DFT results

1. Hf(OMe)4 adsorbed on bare TiN(100), coverage 0.86 per nm², intact: rev-vdW-DF2 shortest bond from adsorbate Hf to surface N 1.99 Å
2. Hf(HN(CH3)2)(N(CH3)2)3(NH2) adsorbed on Hf/N-terminated HfN(100): rev-vdW-DF2 (remark: the program warned about an electronic state) shortest bond from adsorbate Hf to surface N 2.15 Å, shortest bond from adsorbate Hf to surface Hf 3.11 Å, shortest bond from adsorbate N to surface Hf 2.28 Å, longest Hf-N bond length within the adsorbate 2.48 Å, longest C-N bond length within the adsorbate 1.48 Å